Computed values

The reaction O-Mn(EtCp)* + H2 → O-MnH* + EtCpH (co-reactant's ligand exchange; following O-H* + Mn(EtCp)2 → O-Mn(EtCp)* + EtCpH; the grafted Mn is bonded to one O and one OH of the surface) on SiO₂(101) surface (α-cristobalite) bearing 4.9 OH/nm² as single silanols (1.63 nm² cell) was studied in ωB97M-V//r2SCAN+rVV10 (remark: not checked against measurements), where its adsorption energy before reaction (negative if bound) equals -0.08 eV, its reaction energy (from the separated reactants to the separated products) equals 1.26 eV, its reaction energy (from the separated reactants to the adsorbed products, before desorption) equals 0.35 eV and its desorption energy of the gaseous product equals 0.92 eV.
the reaction TiCpCl3* → TiCpCl2* + Cl* on Al-terminated Al3Ti(110) precovered with 17.1 H per nm² (1.4 nm² cell) was studied in harmonic transition-state theory on rev-vdW-DF2 (remark: this method missed its lab check on clean surfaces' barriers; the layer rearranges into a higher form than its reference, and a lower one may exist; the search may have missed a lower arrangement of the layer; any barrier to entering the layer is left out; may be too fast, as any rise to the separated fragments isn't counted), where its log10 of the reaction probability per collision from the gas (300 °C, if the layer doesn't block it) equals 0.0.
An In atom (bonded to 5 O; 3.40 Å from the defect) at interstitial H (charge +1; as a hydroxyl; nearest metals Zn at 2.3 Å, Ga at 2.5 Å, Ga at 2.6 Å, Zn at 2.7 Å and Ga at 3.1 Å) in amorphous InGaZnO_x (In/Ga/Zn molar ratio 1/3/6) was studied in r²SCAN (remark: not checked against measurements; a learned potential made the glass; without the cell's charged background, about 0.2 eV higher per unit of positive charge; with the core hole its sign may differ), where its initial-state In 1s binding-energy shift (relative to its element's mean in the defect-free film) equals 0.00 eV and its initial-state In 1s binding-energy shift (relative to the same atom without the defect) equals 0.07 eV.
Within r²SCAN, migration of the Re interstitial in nickel silicide (Ni₂Si) (#62) (axes b < a < c) (remark: not checked against measurements; the whole cell distorts, so it may depend on the cell's size) is found to have a migration barrier (along [010]) of 2.07 eV, a migration barrier (in all three dimensions) of 2.16 eV and a solution energy at the highest saddle (against bulk Re) of 6.08 eV.
Within G0W0@ωB97X-D3(BJ)//ωB97X-D3(BJ), gaseous Ni(iPr-amd) (name: (N,N'-diisopropylacetamidinato)nickel) (remark: not checked against measurements) is found to have a binding energy of occupied level 25 (counted from the highest, with levels of like energy grouped) of 14.1 eV, a binding energy of occupied level 26 (counted from the highest, with levels of like energy grouped) of 14.4 eV, a binding energy of occupied level 27 (counted from the highest, with levels of like energy grouped) of 15.0 eV, a binding energy of occupied level 28 (counted from the highest, with levels of like energy grouped) of 15.7 eV, a binding energy of occupied level 29 (counted from the highest, with levels of like energy grouped) of 16.4 eV and a binding energy of occupied level 30 (counted from the highest, with levels of like energy grouped) of 17.0 eV.
Within PBEsol on r2SCAN+rVV10 geometries, a shorted capacitor of polar (Pca21) Hf0.5Zr0.5O2 (001) between Si-ended CoSi2(001) electrodes (8 cation planes thick, ordered alloy, fluorite-type CoSi2 strained to fit the film, abrupt single-domain model, polarization counted from cubic fluorite, with 1/2 O removed and 1/2 F added for each outermost cation at its top interface) (remark: not checked against measurements; the electrode is strained by up to 5.1%; such voltages were far off in lab checks, mostly with the wrong sign) is found to have a built-in voltage (top electron barrier minus bottom, at zero displacement field) of -0.04 V.
the reaction Mo(PF₃)₆* → Mo(PF₃)₅* + PF₃* on Si-terminated tetragonal MoSi₂(112) precovered with 2.4 H per nm² (1.65 nm² cell) was studied in r2SCAN+rVV10//rev-vdW-DF2 (remark: the same calculation in rev-vdW-DF2 missed its lab check on clean surfaces' barriers), where its activation barrier from the adsorbed reactant equals 1.40 eV, its energy of the transition state relative to the gas-phase reactant equals 0.72 eV and its energy of the transition state less that on the clean surface, both relative to the gas equals -0.11 eV.
Within HSE, an interstitial Si atom in galena (PbS) (#225) (with the pure elements as reservoirs) (remark: a lower state may be missing; not checked against measurements) is found to have a formation energy with Fermi level in mid gap of 1.03 eV, a most stable charge with Fermi level in mid gap of 4 e, a formation energy with Fermi level at valence band top (charge +4) of -0.58 eV and a formation energy with Fermi level at valence band top (charge +2) of 0.68 eV.
Within rev-vdW-DF2 on r2SCAN+rVV10 geometries, single Sr atom on freestanding monolayer 1H-WS₂ with an O_S substitutional defect in the upper face (remark: the same calculation in r2SCAN+rVV10 missed its lab check) is found to have a binding energy (at its deepest site, against the free atom, positive if bound) of 1.60 eV, an energy relative to the free atom (at the transition state for passing through) of 6.97 eV, an energy relative to an adatom on the pristine sheet (at its deepest site) of -0.75 eV and an energy relative to an adatom on the pristine sheet (at the transition state for passing through) of 7.83 eV.
The band of the antisymmetric W-F stretch of F bonded to Mo and W (the higher in wavenumber of 2 such; one mode per cell) at the reacting site before the step WF4* → WF3* + F* (earlier: WF6 dissociates at its bond to F, then the fragment gives F to the face) on clean (110) surface of molybdenum (1.1 nm² cell) was studied in r2SCAN+rVV10 (remark: such values missed their lab check in r2SCAN+rVV10), where its harmonic wavenumber equals 528 cm-1.
Within harmonic transition-state theory on optB88-vdW//rev-vdW-DF2, the SiH₂Cl₂* → SiHCl₂* + H* elementary reaction on Si-terminated IrSi ((011) facet, axes b < a < c) with an Ir precoverage of 19.1 per nm² (1.57 nm² cell) (remark: the same calculation in rev-vdW-DF2 missed its lab check on clean surfaces' barriers; an adsorbed state may be short-lived; the saddle is mainly another motion than the bond's breaking) is found to have a log10 of the backward rate constant in s⁻¹ (300 °C, per site at unit coverages) of -6.1.
Within HSE06 ΔSCF on r2SCAN+rVV10 geometries, a C atom (in C5MoO5; bonded to O and Mo, and to N of the surface; C-O 1.27 Å, C-Mo 2.06 Å, C-surface N 1.44 Å) of reacted Mo(CO)6 (split into C5MoO5 (on N and Si) and CO (on N and Si)) on bare β-Si3N4(0001) (coverage 0.67 per nm²) (remark: not checked against measurements; the surface is metastable, as it has a lower form; other products may be lower; less sure, as electrons probably drifted into a level that the hole pulls down) is found to have a core-level C 1s binding-energy shift (relative to C bonded to O and Mo in gaseous hexacarbonylmolybdenum) of -0.77 eV.
A Cl atom (in Cl4Mo; bonded to Mo, and to 2 Cu of the surface; one of 2 alike) of the adsorbed product of the step MoCl5 → MoCl4* + Cl* on clean (110) surface of copper (coverage 0.93 per nm²) was studied in r2SCAN on r2SCAN+rVV10 geometries (remark: the product may have lower forms), where its Bader charge of Cl (ground state) equals -0.55 e, its Bader charge of Cl (with the core hole, counting its charge) equals -0.03 e and its adsorbate's gain of Bader electrons with the core hole (which overstates the charge transfer) equals 0.66.
Within r2SCAN on HSE06 geometries, an Al-on-Zr substitution adjacent to a N-on-O substitution in hafnium zirconium oxide (HfZrO₄) (#7) (polar orthorhombic phase, Hf and Zr in alternate (001) planes, charge -1, spin 1/2, on the O site with 1 Hf and 2 Zr at a mean 2.11 Å, about C1 symmetry, nucleus: Hf with 6 O at 2.02 to 2.32 Å and 1 N at 2.22 Å, 2.22 Å from the atom with the most spin) (remark: the isotropic part lacks core polarization) is found to have an isotropic ¹⁷⁷Hf hyperfine coupling a of -23.1 MHz and an axial ¹⁷⁷Hf hyperfine coupling b (A∥ = a + 2b) of 0.58 MHz.
Within LAK with a full core hole on r2SCAN geometries, an O atom (neighbours In at 2.12 Å (which has 5 O), In at 2.15 Å (5 O), In at 2.21 Å (5 O), In at 2.58 Å (7 O)) in amorphous In-Ga oxide (In:Ga = 3:1) (defect-free, quenched sample 5, 1 eV broadening, energy scale calibrated to ZnO's measured peak) (remark: not checked against measurements; a learned potential made the glass) is found to have a peak cross-section of the O K-edge absorption (1st of 4 peaks) of 0.97 Mb, a peak cross-section of the O K-edge absorption (2nd of 4 peaks) of 0.80 Mb, a peak cross-section of the O K-edge absorption (3rd of 4 peaks) of 0.46 Mb and a peak cross-section of the O K-edge absorption (4th of 4 peaks) of 0.43 Mb.
Within HSE, a Mo-on-Ti substitution in rutile TiO₂ (#136) (charge +1, spin 1/2, about Cs symmetry, nucleus: Ti with 6 O at 1.93 to 2.01 Å, 3.61 Å from the atom with the most spin, mean of 2 alike) (remark: hardly checked against measurements for such a metal; its structure isn't quite that of the measured centre) is found to have a principal ⁴⁷Ti hyperfine value (smallest in size) of -2.96 MHz, a principal ⁴⁷Ti hyperfine value (middle in size) of -2.97 MHz, a principal ⁴⁷Ti hyperfine value (largest in size) of -4.30 MHz and a core-polarization part of the isotropic ⁴⁷Ti hyperfine coupling of 0.64 MHz.
one Ti atom on free-standing monolayer 1H-MoS₂ with one S vacancy in the top face, under 4% biaxial tensile strain was studied in HSE06+rVV10 on r2SCAN+rVV10 geometries (remark: the same calculation in r2SCAN+rVV10 missed its lab check), where its binding energy (at its deepest site, against the free atom, positive if bound) equals 5.43 eV, its energy relative to the free atom (at the transition state for passing through) equals -2.96 eV, its energy relative to an adatom on the pristine sheet (at its deepest site) equals -2.29 eV and its energy relative to an adatom on the pristine sheet (at the transition state for passing through) equals 0.18 eV.
Within HSE06 on r2SCAN geometries, Cd-site Na in the core of the 30° Cd-core Shockley partial in cadmium telluride (CdTe) (#216) (Burgers vector 1/6⟨112⟩, line along ⟨110⟩, glide plane (111), core structure: glide set, unreconstructed, one defect per 18.5 Å of line) (remark: not checked against measurements) is found to have a most stable charge state (at the core, Fermi level at mid-gap) of -1 e and a most stable charge state (in the bulk, Fermi level at mid-gap) of -1 e.
Within optB86b-vdW on r2SCAN geometries, vacancy-assisted Rh migration in niobium nitride (NbN) (#187) (on N's site, paired with a vacancy of N, rich limits set by the pure elements or spontaneous vacancies, ignoring other compounds) (remark: the same calculation in r2SCAN missed its lab check; an upper bound; diffusion in real samples may be far faster) is found to have an activation energy of diffusion with equilibrium vacancies (Nb-rich) of 4.33 eV and an activation energy of diffusion with equilibrium vacancies (N-rich) of 7.00 eV.
Within rev-vdW-DF2, the surface reaction CCCHCHO_ads → CCCHCO_ads + H_ads on single-crystal Ir(100) (remark: this method missed its lab check) is found to have an activation barrier from the adsorbed reactant of 0.59 eV.
AlI on Al-terminated θ-CuAl₂(001) with 15.7 Al/nm² precoverage (1.46 nm² cell) was studied in rev-vdW-DF2 (remark: this method missed its lab check on clean surfaces; the surface itself rearranges), where its adsorption energy (negative if bound) equals -2.02 eV and its change in adsorption energy from the clean surface (positive if weaker) equals -0.10 eV.
Within r2SCAN+rVV10, a Sb adatom on Re(0001) (remark: this method missed its lab check on barriers) is found to have a hopping diffusion barrier in the easiest direction of 0.145 eV.
A Hf atom (bonded to 6 O at 1.98 to 2.28 Å; bonded to the added O; 3.0 Å into the amorphous HfO2 from the electrode's outer plane) at interstitial O (1.9 Å into the amorphous HfO2 from the electrode's outer plane) in a stack of amorphous HfO₂ layer between (001)-oriented TaN electrodes with an additional 4.8 oxygen atoms per square nanometre was studied in PBEsol ΔSCF on r2SCAN geometries (remark: atoms' shifts narrowly missed their lab check; one small model of the interface; the stack has a lower, rebuilt form; includes a wider rearrangement of the stack; without the defect, a final state screened by an electron from the metal, up to 1 eV under the poorly screened one; a final state screened by an electron from the metal, up to 1 eV under the poorly screened one; the frozen core made Hf's shifts 21% too large in test molecules), where its core-level Hf 4f binding-energy shift (relative to the same atom without the defect) equals -0.09 eV, its initial-state part of the Hf 4f shift (relative to the same atom without the defect) equals -0.13 eV and its final-state (screening) part of the Hf 4f shift (relative to the same atom without the defect) equals 0.04 eV.
Within r2SCAN on HSE06 geometries, a B-on-Al substitution adjacent to a N monovacancy in aluminum nitride (AlN) (charge 0, spin 1/2, about Cs symmetry, nucleus: Al with 4 N at 1.88 to 1.91 Å, 2.87 Å from the atom with the most spin, mean of 2 alike, the higher in isotropic coupling's size of 2 such) (remark: the isotropic part lacks core polarization) is found to have an isotropic ²⁷Al hyperfine coupling a of 41.3 MHz and an axial ²⁷Al hyperfine coupling b (A∥ = a + 2b) of 2.13 MHz.